MoSi2 in I4/mmm, free-standing 1.19 nm thick (101) film, 12 atomic layers, both faces Si-terminated and cut 0.99 Å above the next Mo layer, with 7.4 Cl atoms/nm² adsorbed in an ordered layer on the top face, 300 K, current along [1-1-1] | RPBE on rescaled r2SCAN geometries (remark: not checked against measurements; the adsorbed atoms are so close that they probably repel and overlap) | ballistic conductance per unit width for a Fermi level shift of -0.2 eV 3.48 G₀/nm | ballistic conductance per unit width for a Fermi level shift of -0.1 eV 3.55 G₀/nm | ballistic conductance per unit width for a Fermi level shift of +0.1 eV 3.00 G₀/nm | ballistic conductance per unit width for a Fermi level shift of +0.2 eV 2.57 G₀/nm
Ir in Fm-3m, free-standing 5.12 nm thick (111) film, 23 atomic layers, 300 K, current along [1-21] | PBEsol + non-self-consistent spin-orbit coupling on rescaled r2SCAN geometries (remark: not checked against measurements) | ballistic conductance per unit width for a Fermi level shift of -0.2 eV 108 G₀/nm | ballistic conductance per unit width for a Fermi level shift of -0.1 eV 106 G₀/nm | ballistic conductance per unit width for a Fermi level shift of +0.1 eV 105 G₀/nm | ballistic conductance per unit width for a Fermi level shift of +0.2 eV 106 G₀/nm